Ba2Rh3AuSn4 (space group P-4m2) by r2SCAN → real part of the relative permittivity at 633 nm -8.1, imaginary part of the dielectric function at 633 nm 14
Eu$_2$SiSe$_4$ (space group P2$_1$/m, No. 11) by r2SCAN+rVV10 shifted to the HSE06 gap → static index of refraction (electronic only) 2.42, electronic contribution to the dielectric constant 5.83, 589 nm refractive index 2.66, zero-frequency electronic birefringence Δn(0) 0.139, refractive-index anisotropy at 589 nm 0.321, energy at which direct absorption first reaches 1 per micrometre 1.96 eV
GaCrTiO$_6$ (space group P4$_2$nm, No. 102) by r2SCAN+U → principal EFG component V$_{zz}$ at the Ga site 2.20 ×10²¹ V/m², EFG asymmetry (Ga) 0.96, magnitude of the Ga quadrupole coupling constant 9.08 MHz, highest Ga NQR frequency 5.19 MHz, principal EFG component V$_{zz}$ at the Cr site 5.61 ×10²¹ V/m², EFG asymmetry (Cr) 0.12
C$_{10}$H$_{12}$BrNO$_4$ (space group P-1, No. 2) by r2SCAN+rVV10 → mean atomic volume 9.7 Å³ per atom
MgCrSi$_4$O$_{10}$ (space group P4/ncc, No. 130) by r2SCAN+U → mean atoms-in-molecules (AIM) basin volume for Mg 5.2 Å³, mean atoms-in-molecules (AIM) basin volume for Cr 14.6 Å³, mean atoms-in-molecules (AIM) basin volume for Si 2.7 Å³, mean atoms-in-molecules (AIM) basin volume for O 16.2 Å³
BaZrSeS2 (space group P4/mmm) by r2SCAN+rVV10 → heat of formation -2.04 eV per atom
La4Ni2Au5 (space group P2/m) by r2SCAN → Au 5d orbital occupancy per atom 9.6, barycentre of the filled part of the Au 5d band referenced to the Fermi energy -4.94 eV
MnFe$_4$ (space group I4/m, No. 87) by r2SCAN → compression modulus 147 GPa